Computed values

PBE+D3(BJ) predicts that neutral antisite sulfur on the selenium sublattice in Ga4TeSeS2 (R3m) (32-atom cell) has an average outward breathing displacement of the defect's nearest neighbours of -0.035 Å and a largest displacement of a host atom of 0.035 Å.
DFT-PBE gives a neutral vacancy on the oxygen sublattice (site 6 of 6) in MgZn2O3 (P3m1) (48-atom cell) an average outward breathing displacement of the defect's nearest neighbours of -0.088 Å and a largest displacement of a host atom of 0.142 Å.
DFT-PBE predicts that neutral antisite hafnium on the zirconium sublattice in HfZrO4 (P-4m2) (24-atom cell) has an average outward breathing displacement of the defect's nearest neighbours of -0.017 Å and a largest displacement of a host atom of 0.017 Å.
DFT (r2SCAN) gives a neutral Si-on-Ni antisite in NiSi (Pmmn) (32-atom cell) an average outward breathing displacement of the defect's nearest neighbours of 0.016 Å and a largest displacement of a host atom of 0.146 Å.
DFT-PBE predicts that a neutral vacancy on the gallium sublattice (site 3 of 4) in Ga4As3Sb (R3m) (32-atom cell) has an average outward breathing displacement of the defect's nearest neighbours of -0.197 Å and a largest displacement of a host atom of 0.251 Å.
DFT (r2SCAN) predicts that a neutral Au-on-Pd antisite in PdAuAg6 (P4/mmm) (32-atom cell) has an average outward breathing displacement of the defect's nearest neighbours of 0.018 Å and a largest displacement of a host atom of 0.021 Å.
DFT-PBE gives a neutral vacancy on the oxygen sublattice in α-Li2O (48-atom cell) an average outward breathing displacement of the defect's nearest neighbours of 0.076 Å and a largest displacement of a host atom of 0.076 Å.
DFT-PBE predicts that a neutral P vacancy in Hf2Si2PI (P4mm) (24-atom cell) has an average outward breathing displacement of the defect's nearest neighbours of 0.068 Å and a largest displacement of a host atom of 0.151 Å.
DFT-PBEsol gives a neutral vacancy on the boron sublattice in cristobalite-type BAsO4 (30-atom cell) an average outward breathing displacement of the defect's nearest neighbours of 0.011 Å and a largest displacement of a host atom of 0.243 Å.
DFT (r2SCAN) predicts that neutral antisite germanium on the tin sublattice (site 2 of 3) in Sn3Ge4Si3 (Cm) (30-atom cell) has an average outward breathing displacement of the defect's nearest neighbours of -0.134 Å and a largest displacement of a host atom of 0.138 Å.
DFT (LDA) gives a neutral vacancy on the oxygen sublattice (site 3 of 4) in BaSrTi2O6 (Cm) (30-atom cell) an average outward breathing displacement of the defect's nearest neighbours of 0.092 Å and a largest displacement of a host atom of 0.145 Å.
PBE+D3(BJ) gives a neutral Mo vacancy (next to 6 Se) in MoSSe (P-6m2) (24-atom cell) an average outward breathing displacement of the defect's nearest neighbours of -0.090 Å and a largest displacement of a host atom of 0.092 Å.